ordered In<sub>0.5</sub>Al<sub>0.5</sub>Sb (P3m1), (11-20) facet, t<sub>film</sub> = 9.1 Å by GGA-PBEsol → IP 4.93 eV
anti-CdI2-type dititanium oxide, (10-10) facet, t<sub>film</sub> = 7.7 Å by GGA-PBE → vacuum work function 3.59 eV
hexagonal germanium dioxide, (0001) facet, t<sub>film</sub> = 5.7 Å by GGA-PBEsol → mean nearest-neighbour (NN) spacing 1.700 Å, separation of the film's two opposite outermost atomic planes 4.826 Å, minimum interatomic distance 1.631 Å
CdAgZn<sub>2</sub> (Fm-3m) by vdW-DF2 → electronic density of states near the Fermi level (within about 0.4 eV) 0.209 states/eV per atom